Calculated properties

Q: What does r2SCAN, from the Fermi surface give for Zr₂NiAl₃ (#166)?
A: The mean plasma frequency is 1.98 eV.

Q: What does the study of adsorption in HSE06+D4 (starting from r2SCAN+rVV10's structures) give for the SiSe₂ (100) surface (#14)?
A: The ΔE_ads(CO) at the HSE06-D4 level is -0.18 eV.

Task: estimate the DFT (PBEsol) result for Ba2V5O9 (P4/mmm).
Answer: maximum local moment m_max 0.06 μB, magnetization 0.00 T and magnitude of the spin polarisation P at the Fermi energy 2 %

Q: What does r2SCAN+rVV10 give for Y(NO₃)₃ (#14)?
A: The shear elastic modulus is 15 GPa and the tensile modulus is 39 GPa.

Task: estimate the r2SCAN+rVV10 result for cristobalite-type BAsO₄.
Answer: net spin moment 0.00 μ_B/atom

Task: estimate the r2SCAN+rVV10 result for the (150) surface of C49 TiSi2 (Cmcm).
Answer: surface energy γ 1.99 J/m²

Task: estimate the the study of adsorption in BEEF-vdW (on RPBE's structures) result for the (105) surface of Fe4CoAl5 (P4/mmm).
Answer: BEEF-vdW ensemble spread of the H* binding energy 0.05 eV, BEEF-vdW ensemble spread of the S* binding energy 0.15 eV and Bayesian error estimate (BEEF-vdW) for the difference in hydrogen and sulfur adsorption energies 0.12 eV

Task: estimate the r2SCAN (on a learned potential's structures, which DFT didn't relax again where its forces were small, with any size correction from that potential's own relaxations) result for Al₃SiCN₃ (#6) (ion: Cu, by: interstitial, directions: 1).
Answer: lowest energy barrier for long-range migration of interstitial Cu 0.978 eV

Q: What does r2SCAN meta-GGA give for ordered Sr₀.₈₇₅Ca₀.₁₂₅Ta₄O₁₁ (#149)?
A: The ΔHf is -3.22 eV/atom.

Q: What does DFT (PBEsol) give for WZnAl₂ (#129)?
A: The ΔHf is -0.10 eV/atom.

Q: What does a hydrogen-like model (on r2SCAN+rVV10's band mass) give for an Ag interstitial in rhombohedral As₂Te₃ (remark: a hydrogen-like estimate)?
A: The defect donor level below the conduction band edge is 0.00 eV and the min(ET − EV, EC − ET) for the deepest defect level is 0.00 eV.

Task: estimate the r2SCAN+rVV10 result for CaMg₃Si₄O₁₂ (#5).
Answer: bulk modulus K 108 GPa